Calculated properties

DFT (r2SCAN) predicts that the (101) surface of Y2ReC2 (#62) has a surface energy σ of 1.69 J/m². DFT (r2SCAN) gives the (11-20) surface of Rh3CuAl2 (#164) a surface energy σ of 2.19 J/m².